Computed values

Formula  Space group  Case  Functional  Theoretical band-gap energy [eV]
TiZrPb<sub>2</sub>O<sub>6</sub>  P4mm, #99  -3% [110] uniaxial strain  GW (G0W0@PBE)  3.1